Simulation summary

the crystalline Zr3VN4/amorphous HfO2 interface, with 2 O/nm² at the interface was studied in DFT-r2SCAN (remark: a learned potential made the glass), where its work function of the parted electrode equals 4.438 eV and its unrelaxed work of separation equals 3.728 J/m².
crystalline Ti3WN4 on amorphous Al2O3 with 4.5 O/nm² between them was studied in DFT-r2SCAN (remark: a learned potential made the glass), where its work function of the parted electrode equals 5.992 eV.
Within DFT-r2SCAN, the crystalline Re/amorphous HfO2 interface, with 7 O/nm² at the interface (remark: a learned potential made the glass) is found to have a work function of the parted electrode of 5.701 eV and a unrelaxed work of separation of 1.632 J/m².
the crystalline NbTaN2/amorphous HfO2 interface was studied in DFT-r2SCAN (remark: a learned potential made the glass), where its work function of the parted electrode equals 2.970 eV and its unrelaxed work of separation equals 2.530 J/m².
the crystalline Nb3MoC4/amorphous HfO2 interface, with 4.5 O/nm² at the interface was studied in DFT-r2SCAN (remark: a learned potential made the glass), where its work function of the parted electrode equals 5.138 eV.
Within DFT-r2SCAN, the largely disordered Lu/amorphous HfO2 interface, with 7 O/nm² at the interface (remark: a learned potential made the glass) is found to have a work function of the parted electrode of 3.283 eV.
Within DFT-r2SCAN, Co3Rh on amorphous ZrO2 (remark: a learned potential made the glass) is found to have a work function of the parted electrode of 4.452 eV and a unrelaxed work of separation of 1.808 J/m².
largely disordered CaZr on amorphous Al2O3 was studied in DFT-r2SCAN (remark: a learned potential made the glass), where its work function of the parted electrode equals 2.837 eV and its unrelaxed work of separation equals 3.818 J/m².
the crystalline Ti3V/amorphous HfO2 interface was studied in DFT-r2SCAN (remark: a learned potential made the glass), where its work function of the parted electrode equals 4.019 eV and its unrelaxed work of separation equals 4.801 J/m².
Within DFT-r2SCAN, the Y3Ta/amorphous ZrO2 interface (remark: a learned potential made the glass) is found to have a work function of the parted electrode of 3.073 eV.
Within DFT-r2SCAN, crystalline Ir3Hf on amorphous Al2O3 (remark: a learned potential made the glass) is found to have a work function of the parted electrode of 3.940 eV and a unrelaxed work of separation of 3.277 J/m².
Within DFT-r2SCAN, the CuPb/amorphous Al2O3 interface (remark: a learned potential made the glass) is found to have a work function of the parted electrode of 3.939 eV and a unrelaxed work of separation of 0.217 J/m².
Within DFT-r2SCAN, the crystalline Nb3Cr/amorphous ZrO2 interface (remark: a learned potential made the glass) is found to have a work function of the parted electrode of 4.367 eV and a unrelaxed work of separation of 3.583 J/m².
Within DFT-r2SCAN, the Ni3Ir/amorphous Al2O3 interface (remark: a learned potential made the glass) is found to have a work function of the parted electrode of 4.421 eV and a unrelaxed work of separation of 1.653 J/m².
Within DFT-r2SCAN, the NiTa/amorphous HfSiO4 interface (remark: a learned potential made the glass) is found to have a work function of the parted electrode of 4.095 eV and a unrelaxed work of separation of 1.640 J/m².
Within DFT-r2SCAN, the CrTi/amorphous HfSiO4 interface (remark: a learned potential made the glass) is found to have a work function of the parted electrode of 3.432 eV and a unrelaxed work of separation of 2.498 J/m².
Within DFT-r2SCAN, crystalline Hf3NbN4 on amorphous ZrO2 (remark: a learned potential made the glass) is found to have a work function of the parted electrode of 2.708 eV and a unrelaxed work of separation of 2.933 J/m².
Within DFT-r2SCAN, the Co3Mn/amorphous HfO2 interface (remark: a learned potential made the glass) is found to have a work function of the parted electrode of 4.220 eV and a unrelaxed work of separation of 2.094 J/m².
Within DFT-r2SCAN, the crystalline Ta3TiN4/amorphous HfO2 interface, with 2 O/nm² at the interface (remark: a learned potential made the glass) is found to have a work function of the parted electrode of 4.675 eV and a unrelaxed work of separation of 3.798 J/m².
Within DFT-r2SCAN, the IrNb/amorphous Al2O3 interface (remark: a learned potential made the glass) is found to have a work function of the parted electrode of 3.829 eV and a unrelaxed work of separation of 2.783 J/m².